DFT-LDA run on cubic SnZrBa2O6 in No. 225, neutral Zr-on-Ba antisite (Zr(Ba)), 40-atom supercell, elemental reference states (remark: doubtful: it includes the strain energy of another functional's geometry) finished: formation energy E_f = 4.6 eV